Calculated properties

LuFeO3 [R-3c] by r2SCAN meta-GGA -> net spin moment 1.00 μB/atom; vs experiment: LuFeO3 (orthoferrite, Pnma): saturation moment per atom 0.0108 μB (in a saturating field, weak ferromagnetic moment of canted antiferromagnet)